Calculated properties

We ran ωB97X-D3(BJ) on gaseous SbCl3(PH3) (name: trichloro(phosphine)antimony) and found that its maximum bond angle θ(Cl-Sb-P) is 165 °.